Computed values

Crystal	Space group	System	Functional	Remark	Gallium-69 hyperfine parameter along the principal axis of weakest coupling [MHz]	Intermediate-magnitude principal value of the ⁶⁹Ga hyperfine tensor [MHz]	Largest-magnitude principal value of the ⁶⁹Ga hyperfine tensor [MHz]
wurtzite GaN	P63mc	interstitial O, charge -1, spin 1/2, about Cs symmetry, nucleus: Ga with 5 N at 1.97 to 2.27 Å, 2.27 Å from the atom with the most spin	DFT-HSE06	this charge is never the stable one; the isotropic part lacks core polarization	-83.6	-102	-103
InGaZnO4	P2/m	interstitial F next to interstitial H, Ga and Zn ordered in rows, charge +1, spin 1/2, about C1 symmetry, nucleus: Ga with 4 O at 1.81 to 1.86 Å, 2.6 Å from the atom with the most spin	DFT-HSE06	a lower, rearranged state exists; the isotropic part lacks core polarization	-46.9	-48.1	-50.0